| compound | case | functional | remark | mean bond length of O bound to 2 cations (at the polarization's positive face) [Å] | mean Bader charge of O bound to 2 cations (at the polarization's positive face) [e] | mean bond length of O bound to 4 cations (at the polarization's positive face) [Å] | mean Bader charge of O bound to 4 cations (at the polarization's positive face) [e] | mean bond length of OH bound to 2 cations (at the polarization's positive face) [Å] | mean Bader charge of OH bound to 2 cations (at the polarization's positive face) [e] |
|---|---|---|---|---|---|---|---|---|---|
| substrate-free ultrathin HfO2 film (polar orthorhombic Pmn21 parent phase, (101) orientation, 6 cation layers) | indexed on a 3.4 × 5.1 × 3.8 Å cell, with 1 × (OH⁻ added on the positive face and H⁺ added on the negative face) per 26 Å² cell, faces named by its polarization as cut | r2SCAN+rVV10 | not checked against measurements; the film left that phase as it relaxed, and what it became depends on the search | 1.99 | -1.28 | 2.20 | -1.36 | 2.22 | -0.70 |